Computed values

DLPNO-CCSD(T)/CBS//B3LYP-D4 plus ωB97M-V/SMD solvation predicts that the breaking of the Si-N bond by HF2⁻(aq) in SiN_x modeled as the cluster Si(NH2)2F-NHSiH3 (1 further explicit water, etchant at 1 mol/L, associative path) (remark: this method missed its lab check; the change with temperature is unreliable; probably overstates the barrier, as another protonated group would leave first; with so few waters the separated reactants lie too high, so the etchant seems too reactive; ωB97M-V's Si-N barriers are far below those from measured etch rates) has a log10 of the Eyring rate per bond in s⁻¹ (80 °C, 1 mol/L of etchant) of 4.7. r2SCAN meta-GGA predicts that t-Hf0.5Zr0.5O2 (space group P42/nmc) co-doped with 3.12% La and 3.12% Y on cation sites plus 1.56% compensating V_O per O site (zero pressure, one Hf15Zr15LaYO63 SQS) (remark: the same calculation in r2SCAN+rVV10 missed its lab check; the tetragonal cell is distorted, and is tetragonal only on average) has an energy relative to the polar Pca21 phase of 21.7 meV per formula unit. r2SCAN+rVV10 gives a Si atom (in Cl3H2HfO3Si; bonded to O and 3 Cl) of the adsorbed product of the step Hf-O-H* + SiCl4 → Hf-O-SiCl3* + HCl (earlier: HfCl4 binds at O-H and loses Cl as HCl, then H2O replaces the grafted group's Cl with OH, releasing HCl (three times)) on α-cristobalite SiO2(101) slab with single (Q3) silanols at a coverage of 4.9 nm⁻² (coverage 0.61 × 10¹⁴ cm⁻²) (remark: the product may have lower forms) a bond length Si-O of 1.60 Å, a shortest bond length Si-Cl of 2.03 Å, a longest bond length Si-Cl of 2.04 Å and a height above the adsorbate-free surface's top heavy atom of 2.5 Å. PBE0-D3(BJ)//ωB97X-D3(BJ) predicts that the gas-phase dissociative ionization e⁻ + InH2(NHMe) → InH(NHMe) + H⁺ + 2 e⁻ (remark: not checked against measurements) has a thermochemical threshold energy at 0 K of 16.57 eV. r2SCAN-D4//ωB97X-D3(BJ) gives the gas-phase dissociation ScCl2(OiPr) → ScCl2 + OiPr (remark: not checked against measurements) a bond dissociation energy at 0 K of 5.08 eV. r2SCAN on r2SCAN+rVV10 geometries predicts that a free-standing (0001) film of 3 cation layers cut from wurtzite (P63mc) AlN (2×2 cell, with 3 × (F⁻ added on the positive face and H⁺ added on the negative face) per 33 Å² cell) (remark: not checked against measurements) has a surface energy (mean of both faces, relative to the crystal and free HF at 0 K) of -0.13 J/m² and an energy relative to the bulk wurtzite (P63mc) phase and free HF at 0 K of -45.9 meV per cation. HSE06 on r2SCAN geometries predicts that a Ga atom (bonded to 4 O; to 5 O without the defect; 2.18 Å from the defect) at an O vacancy holding one H (charge +1; as H on metal; the missing O was bonded to 3 Ga; nearest metals Ga at 1.8 Å, Ga at 1.8 Å, Ga at 2.2 Å, Ga at 3.5 Å and Ga at 3.9 Å) in amorphous In-Ga oxide (In:Ga = 1:5) (remark: such values missed their lab check; a learned potential made the glass; the sign means little, as η is near 1) has a quadrupole coupling C_Q of ⁷¹Ga of 11.0 MHz. RPBE gives the Σ79 (11 1 6)[11-2] symmetric tilt grain boundary in bcc W (remark: the same calculation in r2SCAN missed its lab check) a grain boundary energy of 2.706 J/m². r2SCAN meta-GGA gives wurtzite ZnO alloyed with Ca at 25% of the cation sites ((0001) film, 0% biaxial strain, one Zn36Ca12O48 SQS, single-domain) (remark: the same calculation in r2SCAN+rVV10 missed its lab check) a piezoelectric constant d33,f of a clamped film (along its normal) of 12.88 pm/V. harmonic transition-state theory on r2SCAN+rVV10//rev-vdW-DF2 predicts that the reaction Ru(C6H6)(chd)* → Ru(C6H6)* + chd* on Ru(0001) precovered with 7.5 H per nm² (1.59 nm² cell, chd: 1,3-cyclohexadiene) (remark: the same calculation in rev-vdW-DF2 missed its lab check on clean surfaces' barriers; only an estimate, as no saddle converged; may be too fast, as any rise to the separated fragments isn't counted) has a log10 of the forward rate constant in s⁻¹ (200 °C) of -24.2, a log10 of the forward rate constant in s⁻¹ (300 °C) of -17.6, a log10 of the forward rate constant in s⁻¹ (400 °C) of -12.9 and a log10 of the reaction probability per collision from the gas (300 °C, if the layer doesn't block it) of -17.9. HISS gives interstitial H next to interstitial N in monoclinic HfO2 (P21/c) (net spin 0 μB at charge 0 and 1 μB at charge -1) (remark: a lower electronic state was found; one charge is never the lowest (negative U); from an extrapolated curve; such barriers missed their lab check, and real ones can be far lower) a classical capture barrier from the configuration-coordinate curves (electron capture at charge 0) of 0.30 eV and a Marcus capture barrier (electron capture at charge 0) of 0.18 eV. r2SCAN meta-GGA gives tetragonal (P42/nmc) HfO2 with La on 3.12% of the cation sites, Al on 3.12% of the cation sites and compensating vacancies on 1.56% of the O sites (stress-free, one quasi-random Hf30LaAlO63 cell) (remark: the same calculation in r2SCAN+rVV10 missed its lab check; the tetragonal cell is distorted, and is tetragonal only on average) an energy relative to the polar Pca21 phase of 12.4 meV per formula unit. LAK on r2SCAN geometries predicts that an O atom (bonded to 2 In and 1 Ga; 3.51 Å from the defect) at interstitial H (charge -1; as H on metal; nearest metals Zn at 1.8 Å, In at 1.9 Å, Zn at 2.5 Å, In at 3.4 Å and Zn at 3.5 Å) in a-InGaZnO4 model prepared by cooling at 3 K/ps (remark: such values missed their lab check; a learned potential made the glass; usually not the lowest form at this charge; includes a lasting rearrangement of the glass) has a quadrupole coupling C_Q of ¹⁷O of 5.37 MHz. rev-vdW-DF2 gives the band of the antisymmetric Si-N stretch of NH bonded to two Si (one mode per cell) at the reacting site after the step N-H* + SiMe2(NMe2)2 → N-SiMe(NMe2)2* + CH4 on (0001) face of beta-Si3N4 carrying 6.0 NH2 sites and 6.0 NH sites per nm² (1.5 nm² supercell) (remark: such values missed their lab check in r2SCAN+rVV10; the product may have lower forms) a harmonic wavenumber of 908 cm-1. PBEsol (partly with r2SCAN force constants) + T-matrix and Boltzmann transport gives the tungsten interstitial (W_i) in diamond cubic silicon (N_defect = 1E+20 cm-3, zero defect charge) (remark: the same calculation in r2SCAN missed its lab check; from a small supercell, whose images affect the defect strongly) a mean phonon-defect scattering rate from the force-constant change alone (1 THz) of 0.031 ns⁻¹, a mean phonon-defect scattering rate from the force-constant change alone (1.5 THz) of 0.21 ns⁻¹, a mean phonon-defect scattering rate from the force-constant change alone (2 THz) of 1.2 ns⁻¹, a mean phonon-defect scattering rate from the force-constant change alone (3 THz) of 110 ns⁻¹, a mean phonon-defect scattering rate from the force-constant change alone (4 THz) of 140 ns⁻¹ and a mean phonon-defect scattering rate from the force-constant change alone (6 THz) of 170 ns⁻¹. r2SCAN+rVV10 predicts that a shorted capacitor of wurtzite AlN (0001) between Re(0001) electrodes (8 cation planes thick, hcp Re strained to fit the film, abrupt single-domain model) (remark: not checked against measurements) has an out-of-plane zero-field polarization of the structure in the film's middle (counted from the layered hexagonal structure) of 135.8 μC/cm², an electric displacement field in the film's middle of 136.4 μC/cm², an out-of-plane strain in the film's middle (relative to the bulk at the same in-plane lattice) of 0.0 % and a mean out-of-plane polar cation-anion offset in the bulk of 0.59 Å. LAK on r2SCAN geometries gives an O atom (bonded to 1 In and 3 Zn; 2.96 Å from the defect) at an O vacancy (charge +2; the missing O was bonded to 1 In and 3 Zn; nearest metals Zn at 1.7 Å, In at 2.0 Å, Zn at 2.6 Å, Zn at 3.1 Å and Zn at 3.2 Å) in amorphous In-Zn oxide (In:Zn = 1:3) (remark: such values missed their lab check; a learned potential made the glass) a quadrupole coupling C_Q of ¹⁷O of 2.84 MHz. r2SCAN with HSE06 band edges gives Cl on N's site in BN (F-43m) (in the growth that favours it most, with chemical potentials relative to the elements of -1.49 eV for Cl and -2.63 eV for N) (remark: not converged with the cell's size; not checked against measurements) a formation energy with Fermi level at valence band top (charge +1) of 6.73 eV, a formation energy with Fermi level at valence band top (charge 0) of 11.91 eV, a formation energy with Fermi level at valence band top (charge -1) of 17.53 eV and a formation energy with Fermi level at valence band top (charge -2) of 23.31 eV. PBEsol ΔSCF on r2SCAN+rVV10 geometries predicts that an F atom (bonded to 3 Mo of the surface) of reacted SiF4 (split into F3Si (on Mo) and F (on Mo)) on adsorbate-free Mo(110) (coverage 0.89 × 10¹⁴ cm⁻²) (remark: not checked against measurements; other products may be lower) has a core-level F 1s binding-energy shift (relative to F bonded to Si in gaseous SiF4, after adding the adsorbate-free surface's work function) of -5.05 eV. ωB97M-V//r2SCAN+rVV10 predicts that MeOH adsorbed on bare α-MoO3(010) (coverage 0.77 per nm², intact) has an adsorption energy (negative if bound) of -0.39 eV. B3LYP-D4/C-PCM predicts that TS2 of the aqueous Si(NH2)3-N(CH3)SiH3 + H2O reaction (Si–N cleavage, cluster model of SiCN) (3 further explicit waters, in pure water, associative path; at this point: H transfer) has a Si-N distance (bond to the leaving group) of 1.924 Å and a magnitude of the imaginary frequency of 844 cm-1. ωB97M-V//ωB97X-D3(BJ) predicts that the gas-phase DEA reaction VCl3I + e⁻ → VCl2I⁻ + Cl (remark: not checked against measurements; unsure, as CCSD(T) disagrees) has a thermochemical threshold energy at 0 K of -0.42 eV. r2SCAN-D4//ωB97X-D3(BJ) predicts that the gas-phase reaction e + LuOCl → LuO + Cl⁺ + 2e (remark: not checked against measurements) has a thermochemical threshold energy at 0 K of 17.53 eV. ωB97M-V/SMD//B3LYP-D4 predicts that the first transition state in the aqueous cleavage of the Si-O bond of Si(OH)3-OSiF3 (a cluster model of SiO2) by F⁻ (3 further explicit waters, etchant at 1 mol/L, associative path; at this point: Si-F forms) has a Si-O Wiberg bond order (bond to the leaving group) of 0.58, an intrinsic atomic orbital charge on the central Si of 1.92 e, an intrinsic atomic orbital charge on the leaving O of -1.03 e and a Si-F Wiberg bond order (forming bond) of 0.17.